β-Si₃N₄(0001) terminated with 6.0 NH₂ and 6.0 NH groups per nm², reaction N-H* + N-SiH2(NEt2)* → (N)2SiH2* + HNEt2 (later ligand exchange; following N-H* + SiH2(NEt2)2 → N-SiH2(NEt2)* + HNEt2; the grafted Si is bonded to one NH of the surface), 1.50 nm² simulation cell | RPBE//r2SCAN+rVV10 (remark: r2SCAN+rVV10 missed its lab check on barriers) | activation barrier: 2.34 eV | reverse barrier (from the adsorbed products): 1.94 eV
otherwise H-terminated Si(001)-(2×1), reaction CH3* + H* → CH4(g) (recombinative desorption) at neighbouring atoms of two dimers in one row (Si-CH3 and Si-H), 2.36 nm² simulation cell | ωB97M-V//r2SCAN+rVV10 (remark: r2SCAN+rVV10 missed its lab check on barriers; a state with two lone dangling bonds may have a lower, spin-polarized form) | activation barrier: 3.44 eV | reverse barrier (from the adsorbed products): 1.08 eV
clean (110) surface of molybdenum, reaction C4H9S* → C4H8 + SH* at a full inhibitor layer of butanethiol (bound by BuSH → C4H9S* + ½ H2; 5.9 per nm²), 1.54 nm² periodic slab model | rev-vdW-DF2//r2SCAN+rVV10 (remark: r2SCAN+rVV10 missed its lab check on layers' densities and losses; a higher saddle may lie on the way) | activation barrier: 1.64 eV | largest barrier from a minimum on the path itself: 1.88 eV
(0001) surface of AlN with 3/4 of the first-layer aluminum atoms bonded to OH and 1/4 to H₂O, etch step *Al + *OH + HBr(g) → *Al-Br + H2O(g) (HBr turning OH into H2O), lateral cell size: 1.00 nm² | RPBE//r2SCAN+rVV10 (remark: not checked against measurements; a higher saddle may lie on the way; other bonds change too; the polar slab has an unscreened field; the saddle covers only a later part of the step; the saddle may be that of another motion; the surface is metastable, as it has a lower form) | activation barrier (from the start of the path): 0.44 eV | transition-state energy (relative to the separated reactants): 0.17 eV | overall barrier (largest rise from any state to a later one, desorption included): 0.76 eV
hydroxylated monoclinic ZrO2(-111), with 4.5 bridging OH per nm², carrying the product of O-H* + MoO2Cl2 → O-MoO2Cl* + HCl, reaction MoO2Cl* + H2 → MoHOCl(OH)*, 1.33 nm² periodic slab model | rev-vdW-DF2//r2SCAN+rVV10 (remark: not checked against measurements; the precursor's own reaction is doubtful) | activation barrier (from the adsorbed state): 1.71 eV | transition-state energy (relative to the separated reactants): 1.55 eV | reaction energy (from the separated reactants to the adsorbed products): 0.52 eV
amorphous HfO2 with 6.7 OH per nm², reaction C4H10O3P* + H2O → BuPO3H2 + OH* at a full inhibitor layer of butylphosphonic acid (bound by BuPO3H2 + OH* → PC4H10O3* + H2O; 3.3 per nm²), 1.19 nm² cell | rev-vdW-DF2//r2SCAN+rVV10 (remark: r2SCAN+rVV10 missed its lab check on layers' densities and losses; includes a rearrangement of the surface; one patch of a glass that a learned potential made; the saddle may be that of another motion) | activation barrier (from the adsorbed state): 0.87 eV
methylated amorphous SiO₂ with 2.8 Si-CH₃/nm² and 1.4 OH/nm² (model of SiOCH), reaction C8H18O3P* + H* → OctPO3H2 at a full inhibitor layer of octylphosphonic acid (bound by OctPO3H2 + OH* → PC8H18O3* + H2O; 0.7 per nm²), 1.45 nm² periodic slab model | r2SCAN+rVV10 (remark: this method missed its lab check on layers' densities and losses; crowded by its periodic images; one patch of a glass that a learned potential made; the products lie above the transition state; the saddle may be that of another motion; the slab may have a lower form) | activation barrier: 0.95 eV
a-SiN:H ([H] = 20 at.%, cell composition Si₄₄N₆₂H₂₆), reaction Si-N + H2S → Si-SH + H-N of one molecule with one Si-N bond, avg. over 3 typical bond sites | r2SCAN+rVV10 (remark: barely checked against measurements; the glass is a bond-switching model; probably about 0.2 eV too low, to judge by coupled cluster on molecules; many such bonds gave no path; at some sites the attacked bond doesn't fully break; at some sites a higher saddle may lie on the way) | activation barrier (from the molecule's lowest state beside the bond): 2.09 eV
otherwise hydrogen-terminated diamond(111), reaction C2H4(g) → C2H4* (addition to dangling bonds; one C atom bonds to the bare site) at a bare C atom, neighbouring C site occupied by H, cell area 0.88 nm² | rev-vdW-DF2//r2SCAN+rVV10 (remark: r2SCAN+rVV10 missed its lab check on barriers; a barrierless path may exist) | activation barrier (from the adsorbed state): 0.22 eV | transition-state energy (relative to the separated reactants): 0.05 eV | reverse barrier: 0.57 eV | overall barrier (largest rise from any state to a later one): 0.22 eV
clean (0001) surface of ruthenium, reaction MoO2Cl2 → MoO2Cl2* (between the inhibitors) at a full inhibitor layer of bis(dimethylamino)dimethylsilane (bound by SiMe2(NMe2)2 → SiC6H17N2* + ½ H2; 1.9 per nm²), 1.57 nm² periodic slab model | optB88-vdW//r2SCAN+rVV10 (remark: not checked against measurements; the adsorbed precursor is ionized, so this holds only at about one per cell; the inhibitors move aside, over an unknown barrier; the top may be a constrained point on the way into the layer) | activation barrier (from the adsorbed state): 0.21 eV
clean (010) surface of orthorhombic NiSi (Pnma, b < a and b < c), reaction SiMe3(NMe2) → C5H14NSi* + H* (by C-H scission; SiMe3(NMe2) = (dimethylamino)trimethylsilane), 1.13 nm² periodic slab model | RPBE//r2SCAN+rVV10 (remark: r2SCAN+rVV10 missed its lab check on barriers; the slab has a lower form) | activation barrier (from the adsorbed state): 1.21 eV | transition-state energy (relative to the separated reactants): 1.51 eV
TiN (100), bare, reaction Mo(C6H6)2 → C12H11Mo* + H* (by C-H scission, on the surface's metal atoms) at a full inhibitor layer of acetylacetone (enol) (bound by Hacac → C5H7O2* + ½ H2; 3.4 per nm²), 1.78 nm² periodic slab model | optB88-vdW//r2SCAN+rVV10 (remark: not checked against measurements; from a constrained structure, not a true saddle; its electronic state is in doubt) | activation barrier (from the adsorbed state): 5.36 eV
otherwise H-terminated Ge(001)-(2×1), reaction SiH4(g) → SiH3* + H* (dissociative adsorption) at the two atoms of one dimer (bare Ge and bare Ge), 2.56 nm² simulation cell | rev-vdW-DF2//r2SCAN+rVV10 (remark: r2SCAN+rVV10 missed its lab check on barriers) | activation barrier (from the adsorbed state): 0.67 eV | transition-state energy (relative to the separated reactants): 0.38 eV | reverse barrier: 1.68 eV | overall barrier (largest rise from any state to a later one): 0.67 eV
amorphous Al₂O₃ surface bearing 7.2 OH groups per nm², reaction O-[C3H9Si]* + Mo(NtBu)2(NMe2)2 → O-Mo(NtBu)2(NMe2)* + [C3H9Si]NMe2 (Mo(NtBu)2(NMe2)2 = bis(tert-butylimido)bis(dimethylamido)molybdenum) at a full inhibitor layer of (dimethylamino)trimethylsilane (bound by SiMe3(NMe2) + H* → SiC3H9* + C2H7N; 2.7 per nm²), less one molecule per cell,, 1.11 nm² periodic slab model | HSE06-D3(BJ)//r2SCAN+rVV10 (remark: not checked against measurements; crowded by its periodic images; one patch of a glass that a learned potential made; the slab has a lower form) | activation barrier (from the adsorbed state): 1.77 eV
H-terminated GaN(0001) apart from the reaction site, reaction NH2* + H* → NH3(g) (recombinative desorption) at two neighbouring top atoms (Ga-NH2 and Ga-H), 3/4 ML H, 1.05 nm² supercell | ωB97M-V//r2SCAN+rVV10 (remark: r2SCAN+rVV10 missed its lab check on barriers; the surface rearranged as it relaxed) | activation barrier: 1.89 eV | reverse barrier (from the adsorbed products): 0.66 eV | overall barrier (largest rise from any state to a later one, desorption included): 3.11 eV
amorphous-phase AlOF, ligand transfer F* + AlCl(CH3)2 → Cl* + AlF(CH3)2, which hands Cl to a top Al atom (originally bonded to 4 F and 2 O), in-plane supercell area: 1.39 nm2 | RPBE//r2SCAN+rVV10 (remark: r2SCAN+rVV10 missed its lab check on barriers; a higher saddle may lie on the way; a lower path may exist; one site of one small amorphous model; the barrier may be largely the molecule's release from another site; the starting site has a lower form) | activation barrier (from the adsorbed state): 1.99 eV | transition-state energy (relative to the separated reactants): 1.58 eV | reverse barrier (from the adsorbed products): 1.88 eV | overall barrier (largest rise from any state to a later one, desorption included): 1.99 eV
clean Si₀.₇₅Ge₀.₂₅(001)-(2×1) at the in-plane lattice constant of Si (−1.0% strain), reaction Si2H6(g) → Si2H5* + H* (dissociative adsorption) at the two atoms of one dimer (bare Si and bare Si), 2.36 nm² simulation cell | rev-vdW-DF2//r2SCAN+rVV10 (remark: r2SCAN+rVV10 missed its lab check on barriers; one random arrangement of the alloy) | activation barrier (from the adsorbed state): 0.25 eV | transition-state energy (relative to the separated reactants): -0.30 eV | reverse barrier: 1.92 eV | overall barrier (largest rise from any state to a later one): 0.25 eV
H-terminated 4H-SiC(0001), reaction AlCH3(g) + H* → AlH(CH3)* (insertion in a surface bond) at a surface Si atom, 0.98 nm² simulation cell | rev-vdW-DF2//r2SCAN+rVV10 (remark: not checked against measurements) | activation barrier (from the adsorbed state): 0.49 eV | transition-state energy (relative to the separated reactants): 0.25 eV | reverse barrier (from an intermediate): 1.46 eV | overall barrier (largest rise from any state to a later one): 0.49 eV
otherwise H-covered Si(001)-2×1, reaction SiH3CH3(g) → SiH2CH3* + H* (dissociative adsorption; SiH2CH3 goes to the Ge atom and H to the Si atom) at the two atoms of one dimer (bare Si and bare Ge), 2.36 nm² cell | RPBE//r2SCAN+rVV10 (remark: r2SCAN+rVV10 missed its lab check on barriers) | activation barrier (from the adsorbed state): 0.41 eV | transition-state energy (relative to the separated reactants): 0.40 eV | reverse barrier: 1.79 eV
InP(100)-(2×2), ending in P dimers with one H each, etch step *In + *PH + HF(g) + HF(g) → *In-F + *PH-H + HF(g) (HF splitting its H-F bond over In and PH, with a second HF as the proton's relay), 1.39 nm² cell | ωB97M-V//r2SCAN+rVV10 (remark: not checked against measurements) | activation barrier (from the adsorbed state): 0.85 eV | transition-state energy (relative to the separated reactants): -0.06 eV | reverse barrier (from an intermediate): 1.00 eV
hydroxylated bixbyite Y2O3(111), with 3.1 bridging OH per nm², reaction OH* + aniline → NHPh* + H2O (surface group's replacement), 1.94 nm² cell | HSE06-D3(BJ)//r2SCAN+rVV10 (remark: not checked against measurements; a higher saddle may lie on the way; the product isn't quite the equation's) | activation barrier (from the adsorbed state): 1.00 eV | transition-state energy (relative to the separated reactants): -0.68 eV | reverse barrier (from an intermediate): 0.33 eV | overall barrier (largest rise from any state to a later one, desorption included): 2.11 eV
GaAs(110) surface without adsorbates, reaction PH3(g) → PH2* + H* (dissociative adsorption; PH2 goes to the Ga atom and H to the As atom) at two bonded surface atoms (bare Ga and bare As), 1.35 nm² simulation cell | ωB97M-V//r2SCAN+rVV10 (remark: r2SCAN+rVV10 missed its lab check on barriers) | activation barrier (from the adsorbed state): 1.69 eV | transition-state energy (relative to the separated reactants): 0.90 eV | reverse barrier: 1.45 eV
amorphous InGaZnO4 with 6.9 OH per nm², reaction aniline → NHPh* + H* (by N-H scission), 1.16 nm² cell | ωB97M-V//r2SCAN+rVV10 (remark: r2SCAN+rVV10 missed its lab check on barriers; one patch of a glass that a learned potential made; the slab has a lower form) | activation barrier (from the adsorbed state): 0.58 eV | transition-state energy (relative to the separated reactants): -0.70 eV